r2SCAN predicts that a Ga atom (neighbours O at 1.83, 1.85 and 1.87 Å; H at 1.63 Å; nearest metal Ga at 3.10 Å; 1.63 Å from the defect) at an O vacancy holding one H (charge +1; as H on metal; the missing O was bonded to 1 Ga and 2 Zn; nearest metals Ga at 1.7 Å, Zn at 1.8 Å, Zn at 2.4 Å, Zn at 3.3 Å and Zn at 3.4 Å) in InGaZnO4 in a low-density amorphous state at 5.53 g/cm³ (remark: not checked against measurements; a learned potential made the glass; without the cell's charged background, about 0.2 eV higher per unit of positive charge; with the core hole its sign may differ) has an initial-state gallium 1s core-electron binding energy minus its mean value in the film without defects of 0.64 eV and a Ga 1s binding energy shift without final-state effects, relative to the same atom in the absence of the defect of 0.62 eV.